First-principles data

## orthorhombic Nb3B4(001) on half-Heusler TaRuSb(110)
r2SCAN+rVV10 results
shortest interfacial contact distance: 2.54 Å
dipole potential step across the interface: -0.0318 eV

## rock-salt niobium nitride (100) on trigonal tellurium(10-10)
r2SCAN+rVV10 results
shortest interfacial contact distance: 2.87 Å
dipole potential step across the interface: -1.72 eV

## face-centered cubic gold(110) on tetragonal neodymium oxytelluride (103)
r2SCAN+rVV10 results
shortest interfacial contact distance: 2.36 Å
dipole potential step across the interface: 1.70 eV

## CrSi2-type tantalum digermanide (0001) on orthorhombic arsenic pentoxide (101)
r2SCAN+rVV10 results
shortest interfacial contact distance: 1.86 Å
dipole potential step across the interface: -1.17 eV

## tetragonal MnGa(110) on α-Li3N(10-10)
r2SCAN+rVV10 results
shortest interfacial contact distance: 2.14 Å
dipole potential step across the interface: 3.09 eV

## hexagonal titanium(0001) on trigonal calcium metaantimonate (11-20)
r2SCAN+rVV10 results
shortest interfacial contact distance: 1.96 Å
dipole potential step across the interface: -0.0582 eV

## Pm-3m TiIr3(110) on Pnma BaCu2S2(100)
r2SCAN+rVV10 results
shortest interfacial contact distance: 2.34 Å
dipole potential step across the interface: 0.333 eV

## hexagonal niobium diboride (0001) on cubic SnF3(111), fit 2
r2SCAN+rVV10 results
shortest interfacial contact distance: 2.12 Å
dipole potential step across the interface: -0.445 eV

## Pm-3m HoHg(110) on R-3c AlF3(01-12)
r2SCAN+rVV10 results
shortest interfacial contact distance: 2.10 Å
dipole potential step across the interface: -1.45 eV

## tetragonal tin(100) on rhombohedral antimony telluride (0001)
r2SCAN+rVV10 results
shortest interfacial contact distance: 3.27 Å
dipole potential step across the interface: -0.217 eV

## 3C-Ag(100) on cubic ruthenium disulfide (100)
r2SCAN+rVV10 results
shortest interfacial contact distance: 2.55 Å
dipole potential step across the interface: -0.322 eV

## Pm-3m Ni3Si(110) on Fm-3m MgO(100)
r2SCAN+rVV10 results
shortest interfacial contact distance: 1.95 Å
dipole potential step across the interface: 1.29 eV